r²SCAN ΔSCF run on monoclinic ZrO2 (P21/c), Al on Zr's site next to Ta on Zr's site, charge 0, atom: Ta with 7 O at 1.94 to 2.29 Å, part of the defect (remark: such values missed their lab check, which had only other elements; the frozen core may make Ta's shifts 10 to 20% too large) finished: ΔEB(Ta 4f) relative to Ta_Zr (q = +1) = -0.40 eV, initial-state contribution to the Ta 4f core-level shift relative to substitutional Ta on the Zr site in charge state +1 = -0.41 eV, Ta 4f XPS shift due to final-state effects (referenced to tantalum substituting for zirconium in the +1 charge state) = 0.01 eV
PBEsol ΔSCF on r²SCAN geometries run on hafnium zirconate (Pc), Ta–O complex (Ta_Hf–O_i), polar orthorhombic phase, Hf and Zr in alternate (001) planes, charge +1, on the O site with 2 Zr at 2.04 to 2.16 Å and 1 Hf at 2.13 Å, atom: Ta with 7 O at 1.94 to 2.18 Å, part of the defect (remark: such values missed their lab check, which had only other elements; the frozen core may make Ta's shifts 10 to 20% too large) finished: ΔEB(Ta 4f) relative to Ta_Hf (q = +1) = -0.10 eV